DFT results

RhRu3 (P6_3/mmc) by r2SCAN meta-GGA -> ρ_calc 12.46 g/cm³, mean nearest-neighbour distance 2.645 angstrom, a 5.408 angstrom, lattice parameter c 4.273 angstrom, mean distance between the rhodium site and the 12 closest atoms 2.676 angstrom